Computed values

Crystal, Symmetry, System, Method, Result
sulvanite-type Cu3VSe4, -, -, "AMSET without the carriers' screening of phonons (r2SCAN's bands fitted to HSE06's, with spin-orbit coupling)", mobility with 10¹⁹ electrons per cm³ at 300 K by AMSET 13 cm²/(V s); rate at which polar phonons scatter electrons in the pure crystal at 300 K 19.2 per ps; share of polar phonons in the pure crystal's scattering of electrons at 300 K 72 %
TlCu2I3, Cmcm, -, r2SCAN+rVV10, electron effective mass 0.30 m_e
LuIr2BeSi, I4mm, -, DFT (r2SCAN), density 13.01 g/cm³; energy above competing phases 14 meV/atom; cohesive energy 6.34 eV/atom; states at Fermi level 0.35 per eV per atom
YZn4Al4P8, P-3m1, -, "a learned potential, at 300 K with vibrations, on a structure that the potential relaxed and DFT didn't", volume at 300 K with vibrations by a learned potential 20.01 Å³ per atom
LiCu2TaS4, P-42m, temperature: 300, DFT (r2SCAN), lattice thermal conductivity in its best direction at 300 K by the Boltzmann equation in r2SCAN 6.63 W/(m K); mean lattice thermal conductivity with one isotope of each element at 300 K by the Boltzmann equation in r2SCAN 5.09 W/(m K); share of the heat-carrying phonons' scattering that is by four-phonon collisions at 300 K by the Boltzmann equation in r2SCAN 12 %; free path beyond which half of the heat is carried at 300 K by the Boltzmann equation in r2SCAN 73.4 nm
BPH4, Amm2, -, the Bethe-Salpeter equation (on r2SCAN's bands), binding energy of the lowest singlet exciton by the Bethe-Salpeter equation 1.092 eV; height of the first bright exciton above the lowest singlet 0.000 meV; total oscillator strength of the first bright exciton 11.72 per nm³; best-polarised oscillator strength of the first bright exciton 35.2 per nm³; height of the lowest singlet exciton above the lowest triplet 304.5 meV
Na2ZnS2, Ibam, -, hybrid DFT (HSE06), formation energy -1.10 eV/atom
CuHgSI, Pna2_1, -, r2SCAN+rVV10, formation energy -0.27 eV/atom